DFT results

orthorhombic SnWO4 [Pnna], temperature: 900, carriers: electrons, doping: 19 by r2SCAN → ratio of the best axis's peak power factor with electrons at 900 K by AMSET to the worst axis's at that doping 48.2, peak figure of merit with electrons at 900 K for an assumed lattice 0.24, electrons' deformation potential 3.9 eV, electronic permittivity, as AMSET was given it 6.4, polar phonon's effective energy 54 meV, longitudinal modulus, as AMSET was given it 140 GPa
BiAlTeO6 [P312], temperature: 900, carriers: electrons, doping: 19 by r2SCAN → ratio of the best axis's peak power factor with electrons at 900 K by AMSET to the worst axis's at that doping 1.6, peak figure of merit with electrons at 900 K for an assumed lattice 0.18, electrons' deformation potential 6.1 eV, electronic permittivity, as AMSET was given it 4.4, static permittivity, as AMSET was given it 22.5, polar phonon's effective energy 53 meV
chalcopyrite MgSnP2, temperature: 900, carriers: electrons, doping: 19 by r2SCAN → ratio of the best axis's peak power factor with electrons at 900 K by AMSET to the worst axis's at that doping 1.7, peak figure of merit with electrons at 900 K for an assumed lattice 1.28, electrons' deformation potential 4.1 eV, electronic permittivity, as AMSET was given it 8.1, static permittivity, as AMSET was given it 10.6, polar phonon's effective energy 44 meV